Calculated properties

| compound | space group | case | functional | NH3 adsorption energy ΔE_ads in the molecular state from r2SCAN [eV] |
|---|---|---|---|---|
| Fe4CoGe2 | R-3m | (0001) surface | r²SCAN | -0.92 |
| Ti7MoN8 | Fm-3m | (100) surface | r²SCAN | -1.00 |
| Mn2FeGe5 | P-4n2 | (001) surface | r²SCAN | -0.86 |
| Ti8C4O3 | C2/m | (20-1) surface | r²SCAN | -0.86 |
| NiSi2P3(010) surface | Imm2 | - | r²SCAN | -1.16 |
| Hf4Co7Ge6 | Im-3m | (110) surface | r²SCAN | -1.24 |
| TbCoSi2 | Cmcm | (131) surface | r²SCAN | -1.05 |
| ZrNi4In(100) surface | F-43m | - | r²SCAN | -1.23 |
| HfTi2P(110) surface | P4_2/n | - | r²SCAN | -1.09 |
| Eu2Zn2P3(10-1) surface | C2/m | - | r²SCAN | -0.81 |
| La3Ni3Si7(115) surface | Amm2 | - | r²SCAN | -0.86 |
| Th4Si3S(100) surface | I4/mmm | - | r²SCAN | -1.03 |
| Sc3Ge4 | Cmcm | (010) surface | r²SCAN | -1.19 |
| Y2ZrN3 | I4/mmm | (001) surface | r²SCAN | -0.78 |
| ZnNi4O5(31-2) surface | C2/m | - | r²SCAN | -0.88 |
| Sc4Sb3(100) surface | I-43d | - | r²SCAN | -1.35 |
| MgTi3Co4(11-20) surface | R-3m | - | r²SCAN | -1.07 |
| MnNb3S6(0001) surface | P6_322 | - | r²SCAN | -1.40 |
| Sc5Zr3N8(01-12) surface | R-3m | - | r²SCAN | -0.69 |
| Na2Ag5Zn5(001) surface | Pmmm | - | r²SCAN | -0.50 |
| Ba3Hg8Sn3(123) surface | Immm | - | r²SCAN | -0.73 |
| InZr2S4(001) surface | P2/m | - | r²SCAN | -0.39 |
| Sr3Tl2Sn(010) surface | Cmmm | - | r²SCAN | -0.68 |
| Sc5Sb4S(001) surface | I4/mmm | - | r²SCAN | -0.95 |